## Ge(111) covered by 1 ML H (one per top Ge atom), etch step (*Ge)Ge(OH)3 + H(g) → *Ge• + GeH(OH)3(g) (H• breaking the last Ge-Ge back bond), 1.25 nm² supercell
r²SCAN+rVV10 results
remark: not checked against measurements
reaction energy at infinite separation of both reactants and products: -0.85 eV
ΔE from separated reactants to adsorbed products, prior to desorption: -1.19 eV
energy change on desorption of the gaseous product: 0.35 eV

## reaction Ru(acac)3* + H* → Ru(acac)2* + Hacac* on Al/Ru-terminated RuAl(110), Hacac: acetylacetone (enol), acac: acetylacetonate
rev-vdW-DF2 results
remark: this method puts whole depositions too far uphill
reaction energy for separately adsorbed reactants and products: -0.31 eV

## reaction Ni(iPr-dad)* → Ni* + iPr-dad* on Al-terminated Ni2Al3(10-11), iPr-dad: 1,4-diisopropyl-1,4-diazabutadiene
RPBE//rev-vdW-DF2 results
remark: this method puts whole depositions too far uphill; the surface itself rearranges
reaction energy for separately adsorbed reactants and products: -0.13 eV